NiPdHf2Si4 (space group Pm) | vdW-DF-C09 | DOS near EF (about ±0.4 eV): 0.482 states/eV per atom
IrCr3 (space group Pm-3n) | DFT-r2SCAN | DOS near EF (about ±0.4 eV): 1.324 states/eV per atom
Al4Pt3MnY2 (space group C222) | DFT-r2SCAN | DOS near EF (about ±0.4 eV): 0.582 states/eV per atom | spin polarization near the Fermi level: -2.28 % | maximum local spin moment: 3.758 Bohr magnetons
Y6SiAs2Se3 (space group C2/m), neutral Se-on-As antisite, 36-atom cell | DFT-PBEsol | DOS near EF (about ±0.4 eV): 0.296 states/eV per atom
InPd2RhSc4 (space group R-3m), neutral Pd on the In site, 32-atom cell | DFT-PBEsol | DOS near EF (about ±0.4 eV): 0.664 states/eV per atom
Ca2Mg25Sc18Ru9 (space group Cm), close pair | DFT-HSE06 | DOS near EF (about ±0.4 eV): 0.347 states/eV per atom
Sn6LaMg (space group P4/mmm), neutral Mg on the La site, 32-atom cell | AM05 | DOS near EF (about ±0.4 eV): 0.478 states/eV per atom
TiNbCSn (space group P-3m1), neutral Nb on the Ti site, 32-atom cell | HSE12s | DOS near EF (about ±0.4 eV): 0.421 states/eV per atom
Al2LaBaO6 (space group Fm-3m), neutral La monovacancy, 40-atom cell | DFT-r2SCAN | DOS near EF (about ±0.4 eV): 0.750 states/eV per atom
Ti2WCu (space group P4/mmm), neutral W-on-Ti antisite, 32-atom cell | DFT-r2SCAN | DOS near EF (about ±0.4 eV): 0.934 states/eV per atom
Sn3GaRh4La2 (space group C222) | DFT-PBEsol | DOS near EF (about ±0.4 eV): 0.700 states/eV per atom
SrPtAu11 (space group P-1), Cu substituting for Au (next to 11 Au, 1 Pt and 1 Sr), 1 in 22 | DFT-r2SCAN | DOS near EF (about ±0.4 eV): 0.269 states/eV per atom
Ag7Pd2Ba3 (space group R-3m) | DFT-r2SCAN | DOS near EF (about ±0.4 eV): 0.442 states/eV per atom
HfZr5N6 (space group P-6m2), Pb substituting for Zr (site 1 of 3), 1 in 20 | HSE12 | DOS near EF (about ±0.4 eV): 0.192 states/eV per atom
ScNbRuRh (space group F-43m), neutral Sc-on-Rh antisite, 32-atom cell | DFT-r2SCAN | DOS near EF (about ±0.4 eV): 0.823 states/eV per atom
AlY2Mg (space group P4/mmm), neutral Y on the Al site, 32-atom cell | AM05 | DOS near EF (about ±0.4 eV): 0.913 states/eV per atom